amorphous indium zinc oxide with an atomic In:Zn ratio of 2:1, H atom (neighbours In at 1.87 Å (which has 3 O), In at 2.28 Å (5 O), In at 2.43 Å (5 O); nearest O at 2.59 and 2.70 Å) at an O vacancy holding two H (charge 0; as two H on metals; the missing O was bonded to 4 In; nearest metals In at 1.7 Å, In at 2.4 Å, In at 2.4 Å, In at 2.8 Å and Zn at 3.7 Å) by LAK on r2SCAN geometries (remark: such values missed their lab check, which had only other elements; a learned potential made the glass; includes a lasting rearrangement of the glass) → quadrupole coupling C_Q of ²H 0.041 MHz, field-gradient asymmetry η 0.16
non-crystalline In–Ga–Zn oxide with [In]:[Ga]:[Zn] = 3:2:1, H atom (of a hydroxyl; nearest O at 1.000 and 1.67 Å; its O has Ga at 1.90 Å (which has 4 O), Zn at 2.00 Å (5 O)) at interstitial H (charge +1; as a hydroxyl; nearest metals Ga at 2.2 Å, Ga at 2.4 Å, Zn at 2.5 Å, In at 3.0 Å and In at 3.0 Å) by HSE06 on r2SCAN geometries (remark: such values missed their lab check, which had only other elements; a learned potential made the glass) → quadrupole coupling C_Q of ²H 0.192 MHz, field-gradient asymmetry η 0.15
amorphous indium zinc oxide with an atomic In:Zn ratio of 5:1, H atom (neighbours In at 1.78 Å (which has 4 O), In at 2.29 Å (5 O); nearest O at 2.65 and 2.81 Å) at an O vacancy holding two H (charge +2; as one H on metal and a hydroxyl; the missing O was bonded to 3 In; nearest metals In at 2.0 Å, In at 2.3 Å, In at 2.7 Å, Zn at 2.8 Å and In at 3.5 Å) by r²SCAN (remark: such values missed their lab check, which had only other elements; a learned potential made the glass) → quadrupole coupling C_Q of ²H 0.055 MHz, field-gradient asymmetry η 0.22
non-crystalline In–Ga–Zn oxide with [In]:[Ga]:[Zn] = 1:1:2, H atom (neighbours Ga at 1.69 Å (which has 3 O), Zn at 1.88 Å (3 O), Zn at 1.89 Å (3 O); nearest O at 2.55 and 2.71 Å) at an O vacancy with one H 3.4 Å away (charge -1; as H on metal; the missing O was bonded to 1 Ga and 3 Zn; the metals nearest to the vacant site are Zn at 1.5 Å, Ga at 1.6 Å, Zn at 2.8 Å, Zn at 3.3 Å and Zn at 3.4 Å) by HSE06 on r2SCAN geometries (remark: such values missed their lab check, which had only other elements; a learned potential made the glass; metals trap two of the electrons, and in HSE06 such forms are almost never as stable as charge +1; the sign means little, as η is near 1) → quadrupole coupling C_Q of ²H 0.047 MHz, field-gradient asymmetry η 0.96